Mg2Cd2S3Se in Cm / r2SCAN / formation energy per atom: -1.21 eV atom⁻¹
Sr2Mn4Si3Ge in Amm2 / optB86b-vdW (remark: doubtful: the result may owe much to the strain of another method's geometry) / net magnetic moment μ: 1.20 Bohr magnetons per atom
cubic RhPdZnGa in F-43m, No. 216, (110) surface, film thickness 12.7 Å / PBEsol / workfunction: 4.89 eV
triclinic Sr$_{2}$ZrTaO$_{6}$ in P-1, No. 2, neutral oxygen vacancy (VO) (site 3 of 3), calculated in a cell of 30 atoms / HSE06 / density of states within about 0.4 eV of the Fermi energy: 0.221 states/eV per atom
Cd5STe4 in R3m, (11-20) surface, 4.5 Å film / SevenNet-0 (machine-learned potential) / E$_{surf}$: 0.12 J/m^2
orthorhombic Co$_{5}$PtAl$_{6}$ in Cmmm, No. 65, neutral aluminum-on-cobalt antisite defect (AlCo) (site 3 of 3), 36-site supercell, all Δμ = 0 relative to the elemental phases / r2SCAN (remark: doubtful) / E$_{form}$: 0.95 eV
hexagonal TaW$_{2}$MoSe$_{8}$ in P-6m2, No. 187, neutral lithium interstitial defect (Li$_\text{i}$), 36-site supercell, all Δμ = 0 relative to the elemental phases / rVV10 / E$_{form}$: -0.46 eV
InAlAs2 in P3m1, (11-20) surface, 4.1 Å film / evGW0@r2SCAN / theoretical band gap E$_{g}$: 3.53 eV
FeVO4 in Imma, As substituting for O (next to 1 V), 1 in 16 / PBEsol (remark: doubtful: the moment doesn't fit the electron count, so bands are partly filled on this k-mesh) / theoretical gap between the highest occupied and lowest unoccupied levels: 0.000 eV
half-Heusler VRuSb, (110) surface, film thickness 8.4 Å / r2SCAN+rVV10 / IP: 4.45 eV
orthorhombic Ba$_{3}$Sb$_{2}$O in Pbam, No. 55, silicon dopant on an antimony site (SiSb) (site 1 of 2), on 1 of 16 sublattice sites / r2SCAN / M$_{tot}$ per cell: 1 μ_B / maximum site-projected spin moment: 0.261 μ_B
A15 Mo3Ge in Pm-3n, Ti substituting for Mo, 1 in 24 / PBEsol / density of states within about 0.4 eV of the Fermi energy: 0.490 states/eV per atom
LiAg2PSe4 in I-42m / PET-OMAD-S (machine-learned potential) / Debye characteristic temperature from elastic data: 176.8 K
TaPtSe3Te in Cm, sheet, 4 layers / rev-vdW-DF2 / density of states within about 0.2 eV of the Fermi energy: 0.557 states/eV per atom
K4MnCl6 in Im-3m / PBEsol+DMFT / largest screened d-shell local moment in the paramagnetic phase: 4.871 μ_B / largest instantaneous d-shell moment m$_{inst}$: 4.884 μ_B
orthorhombic LiZnCl$_{3}$ in Cmc2$_{1}$, No. 36, two-dimensional (2D) nanosheet, 2L / vdW-DF3-opt2 / E$_{vac}$ − E$_{CBM}$: 3.55 eV
tetragonal Ru$_{3}$RhAl$_{4}$ in I4/mmm, No. 139, (100) surface, film thickness 6.3 Å / LDA (remark: doubtful: it includes the strain energy of another functional's geometry) / E$_{surf}$: 2.80 J/m^2
orthorhombic Ag$_{2}$SiSTe$_{2}$ in Cmc2$_{1}$, No. 36 / r2SCAN+D3(BJ) (remark: doubtful: it includes the strain energy of another functional's geometry) / formation energy per atom: -0.17 eV atom⁻¹
FePt$_{8}$, (100)-oriented film, ~8 Å slab cut parallel to {110} of the cubic parent structure, with Pd occupying the outermost Pt sites / PBEsol / mean nearest-neighbour distance: 2.665 Å / distance between the outermost atomic planes: 6.759 Å / d$_{NN}$ between a substituted site and the rest of the film: 2.620 Å
orthorhombic ordered PbS$_{0.8}$Te$_{0.2}$ in Immm, No. 71, neutral sulfur vacancy (VS) (site 2 of 2), calculated in a cell of 30 atoms / DD-r2SCANH / theoretical largest gap near E$_{F}$: 0.479 eV / theoretical gap between the highest occupied and lowest unoccupied levels: 0.479 eV
Ti$_{2}$In$_{5}$, (100)-oriented film, approx. thickness 10 Å, Zn instead of the outermost In / PBEsol / spin polarization near E$_{F}$: 6.91 % / maximum site-projected spin moment: 0.907 μ_B
monoclinic In$_{6}$SSe$_{8}$ in Cm, No. 8, neutral indium vacancy (VIn) (site 2 of 6), calculated in a cell of 45 atoms / r2SCAN (remark: doubtful: the cells may differ in a second way, such as a distortion that only some of them made, so their differences needn't come from the stated change) / theoretical largest gap near E$_{F}$: 0.797 eV / theoretical gap between the highest occupied and lowest unoccupied levels: 0.000 eV
tistarite (Ti$_{2}$O$_{3}$), rhenium dopant on a titanium site (ReTi), on 1 of 16 sublattice sites / r2SCAN+D3(BJ) / density of states within about 0.4 eV of the Fermi energy: 0.450 states/eV per atom
orthorhombic LaFeSi$_{2}$ in Cmcm, No. 63, (001) surface, film thickness 6.0 Å / r2SCAN / workfunction: 3.42 eV